Cleavage through a sheet of Ru on Cu sites in the (111) plane of copper (No. 225) (Ru areal density 4.52 nm⁻², i.e. 1 per 4 in-plane primitive cells, uncharged cell, interlayer spacing 2.06 Å at the cut) was studied in r2SCAN (remark: not checked against measurements), where its change in unrelaxed cleavage energy per Ru atom with respect to the pristine crystal equals 0.32 eV, its maximum traction under rigid separation equals 24.8 GPa and its change in peak cohesive stress (σ$_{max}$ − σ$_{max}$,pure)/σ$_{max}$,pure equals 11.3 %.